With DFT (r2SCAN), we obtain for grain-boundary Hf in fcc Cu, S11 (113)[1-10] symmetric tilt boundary (one impurity atom per 0.85 nm²) (remark: this method missed its lab check) a min E_seg vs. substitutional solute in bulk Cu (E_seg < 0: segregation favored) of -0.39 eV.